Ir(001) on Ta-ended Ta2N(10−11) (ε-Fe2N structure) by r2SCAN+rVV10 (remark: this method failed its lab check) -> separation work 6.22 J m-2, work of adhesion Wad (at most 2γ_metal) 6.22 J m-2, contact angle 41 °
antifluorite Rh2P (111) on top of hexagonal Zr3Al3C5 (0001) by r2SCAN+rVV10 -> ideal work of separation (W_sep) 2.97 J m-2, shortest interatomic distance across the interface 2.29 angstrom, work function of Rh2P minus that of Zr3Al3C5 1.88 eV
monoclinic XeF4 (100) on top of c-BN (110) by r2SCAN+rVV10 -> ideal work of separation (W_sep) 1.60 J m-2, shortest interatomic distance across the interface 1.33 angstrom, interface dipole barrier 1.49 eV
R3m BaTiO3(11-20) on Pm-3m Mg3NF3(100) by r2SCAN+rVV10 -> ideal work of separation (W_sep) 0.73 J m-2, shortest interatomic distance across the interface 2.02 angstrom, interface dipole barrier -0.65 eV
cubic InP (110) on top of tetragonal ZnSiAs2 (101) by r2SCAN+rVV10 -> ideal work of separation (W_sep) 0.94 J m-2, shortest interatomic distance across the interface 2.24 angstrom, interface dipole barrier 0.05 eV
cubic GeTe (100) on top of cubic KHgF3 (100) by r2SCAN+rVV10 -> ideal work of separation (W_sep) 1.48 J m-2, shortest interatomic distance across the interface 1.80 angstrom, interface dipole barrier -0.64 eV
hexagonal MoC (11-20) on top of orthorhombic BeSiN2 (010) by r2SCAN+rVV10 (remark: this method failed a lab check: work of separation) -> ideal work of separation (W_sep) 2.49 J m-2
cubic BP (110) on top of orthorhombic Sb2S3 (100) by r2SCAN+rVV10 -> ideal work of separation (W_sep) 0.71 J m-2, shortest interatomic distance across the interface 1.94 angstrom, interface dipole barrier 0.07 eV